DFT results

Compound	Symmetry	Case	Method	Remark	Result
(10-10)-oriented trigonal In3SbTe2 surface	No. 164	3.7 Å film	r2SCAN	doubtful	DOS near E_F (about ±0.2 eV) 0.521 states/eV per atom
trigonal GaAl2N3	No. 157	-	r2SCAN	-	lattice parameter along the a axis 5.424 Å; lattice parameter c 5.058 Å
RuNiSi	Pnma	(100) surface, 8.2 Å film	LDA	doubtful: it includes the strain energy of another functional's geometry	γ_surf 2.99 J m⁻²
orthorhombic ZnSiO3	No. 72	Sn_Si, 1 in 8	HSE06	-	substitutional energy 5.12 eV
(100)-oriented orthorhombic ScAgGa surface	No. 71	6.7 Å film	r2SCAN	-	work function 4.25 eV
(101)-oriented tetragonal Hf3Zn2In surface	No. 123	11.7 Å film	HSEsol	-	DOS near E_F (about ±0.2 eV) 0.754 states/eV per atom
(110)-oriented tetragonal Cd2SSe surface	No. 122	8.4 Å film	MS-B86bl	-	ionisation energy 5.80 eV
(100)-oriented orthorhombic Ag3AsS4 surface	No. 31	7.7 Å film	PBEsol	-	EA 4.41 eV